| Crystal | Symmetry | System | Method | Remark | Result |
|---|---|---|---|---|---|
| Zr3Ti3Ta2N2 | Fmmm | - | GGA-PBEsol | doubtful: the cell and its end members may not have kept one structure | energy of mixing from Ti3TaN and Zr3TaN in the Pm-3m structure 19.41 meV/atom |
| BaSbAs | P3m1 | (11-20) surface plane, 7.2 Å thick film | r²SCAN | - | mean distance to the nearest neighbour 2.928 Å; distance between the film's outermost nuclei 4.710 Å; shortest distance between two atoms 2.628 Å |
| SrCa4O5 | C2/m | (010) surface, 3.4 Å film | LDA | - | ionization potential 3.59 eV |
| BSe | - | sheet | GGA-PBEsol | - | electron affinity 3.06 eV |
| FeNb2O6 | C2/m | (001) surface, 17.9 Å film | PET-OMat-S (machine-learned potential) | - | surface energy 0.76 J/m2 |
| Ga3NP2 | R3 | substitutional S on the P site (S_{P}) (site 2 of 2), on 1 of 8 sublattice sites | HSE06 | - | calculated gap between filled and empty levels 0.000 eV |
| UAs | Pm-3m | neutral As vacancy, 32-atom cell | LDA | - | density of states within about 0.4 eV of the Fermi level 2.685 states/eV per atom; spin polarisation near the Fermi level 69.99 %; net spin moment of the cell 41.25 μB; largest spin moment on one atom 2.136 μB |
| MgAg2TeSe4 | Imma | substitutional In on the Mg site (In_{Mg}), on 1 of 4 sublattice sites | r²SCAN | - | substitution energy 1.09 eV |
| NbBr2I2 | Immm | S substituting for I (site 1 of 2), 1 in 16 | HSE06+D3 | - | lattice constant a 7.577 Å; lattice constant b 8.666 Å; lattice constant c 10.22 Å; mean distance from the doped site to its 2 nearest neighbours 2.330 Å; change in volume per atom -0.450 % |
| Fr2AgGaF6 | Fm-3m | - | HISS | - | calculated widest gap near the Fermi level 5.779 eV; calculated gap between filled and empty levels 5.779 eV |
| Y3Fe4Ga4 | I-42m | neutral Y monovacancy (V_{Y}), supercell size: 33 atoms | SCAN+rVV10 | - | density of states within about 0.4 eV of the Fermi level 0.676 states/eV per atom; spin polarisation near the Fermi level -15.19 % |
| CsCl-type OsAl | - | (110) surface plane, 10.6 Å thick film | HSEsol | doubtful: it includes the strain energy of another functional's geometry | surface energy 2.91 J/m2 |
| GdTiO3 | Pnma | (100) surface, 8.4 Å film | GGA-PBEsol | doubtful | density of states within about 0.2 eV of the Fermi level 0.431 states/eV per atom; spin polarisation near the Fermi level -86.09 %; largest spin moment on one atom 6.728 μB |
| In3GaBP2As3 | C2 | - | GGA-PBEsol | doubtful: it relaxed to a cell whose proportions differ from the given one's by over 8% | formation energy -0.07 eV/atom |
| Y2Pd6Sb3 | P31m | - | TM | - | density of states within about 0.4 eV of the Fermi level 0.457 states/eV per atom |
| Sr6PtBi2 | P-62m | (10-10) surface plane, 22.9 Å thick film | r2SCAN+SOC | - | work function 2.41 eV |
| Sc2MnRh3 | Cmmm | (010) surface plane, 13.1 Å thick film | HSEsol | doubtful: it includes the strain energy of another functional's geometry | surface energy 2.14 J/m2 |
| Hf2Pt2Se3Te5 | P1 | Fe substituting for Pt (site 2 of 2), 1 in 4 | r²SCAN | - | density of states within about 0.4 eV of the Fermi level 0.249 states/eV per atom; spin polarisation near the Fermi level -10.91 %; net spin moment of the cell 1.727 μB; largest spin moment on one atom 2.145 μB |
| RuSn2 | I4/mcm | - | HSE06 | - | density of states within about 0.4 eV of the Fermi level 0.444 states/eV per atom |
| CaCuIn4 | P2_1/m | neutral Cu monovacancy (V_{Cu}), relative to the pure elements, supercell of 24 atoms | GGA-PBEsol | - | formation energy 0.29 eV |
| Pd3Te | I-4 | - | WC | doubtful: it includes the strain energy of another functional's geometry | formation energy -0.16 eV/atom |
| trilithium niobate (Li3NbO4) | I4/mmm | (100) surface plane, 4.1 Å thick film | HSE06 | - | mean distance to the nearest neighbour 1.953 Å; distance between the film's outermost nuclei 3.013 Å; shortest distance between two atoms 1.864 Å |
| Sr2MgIr4Ge3 | P-4m2 | - | HSE06 | - | density of states within about 0.4 eV of the Fermi level 0.294 states/eV per atom |
| beta-Ge3N4 | P63/m | Mg substituting for Ge, 1 in 12 | r²SCAN | - | net spin moment of the cell 2 μB; largest spin moment on one atom 0.558 μB |
| CdMn2Br6 | P-31m | sheet, 1-layer | LAK | - | largest spin moment on one atom 4.520 μB |
| Mg2YAu2 | I4/mmm | Ag substituting for Au, 1 in 10 | r2SCAN+SOC | - | density of states within about 0.4 eV of the Fermi level 0.506 states/eV per atom |
| Co4Ni3 | Immm | (100) surface, 6.1 Å film | r2SCAN+rVV10 | - | work function 4.49 eV |
| InSn2Sb | I-42d | (110) surface, 4.6 Å film | GGA-PBEsol | - | mean distance to the nearest neighbour 2.802 Å; distance between the film's outermost nuclei 3.832 Å; shortest distance between two atoms 2.751 Å |
| Ba2TiOF6 | Cc | - | DD-RSH-CAM | - | calculated widest gap near the Fermi level 8.383 eV; calculated gap between filled and empty levels 8.383 eV |
| ZrTiS2Se2 | P2/m | - | rVV10 | - | density of states within about 0.4 eV of the Fermi level 0.236 states/eV per atom; shear modulus (Hill average) 23.63 GPa; Young's modulus (Hill average) 58.70 GPa; Poisson's ratio (Hill average) 0.242 |
| pyroxene-type iron metagermanate | - | (110) surface plane, 13.0 Å thick film | GGA-PBEsol | - | magnetic moment 0.80 μB/atom |
| TiNb2Mo3 | Amm2 | (010) surface plane, 4.6 Å thick film | HISS+SOC | - | calculated band gap 0.00 eV |